6H-SiC (space group P63mc), started as P63mc by SCAN (remark: doubtful: it includes the strain energy of another functional's geometry) => relative energy vs. the R3m polymorph -727.7 meV per atom